DFT results

Formula  System  Functional  Remark  Energy gain on capture of a free Br atom (positive if bound) without change of the charge state 0 [eV]  Bromine binding energy referenced to the free atom (Fermi energy at the Si0.75Ge0.25 valence-band maximum, positive if favourable) [eV]  Bromine binding energy referenced to the isolated atom (Fermi energy at the center of the Si0.75Ge0.25 bandgap, positive if favorable) [eV]  Binding energy relative to an isolated Br atom with the Fermi level at the conduction band minimum of Si0.75Ge0.25 (positive = bound) [eV]
Si dangling bond (backed by two Si and one O) with added Br near the interface of SiO2 on Si0.75Ge0.25(001) strained to Si  0.8 Å into the Si0.75Ge0.25 from interface 2  HSE06  one site in one model; the site was built around H, so may be tight; a lower structure may be missing; not checked against measurements  1.47  1.16  1.47  1.47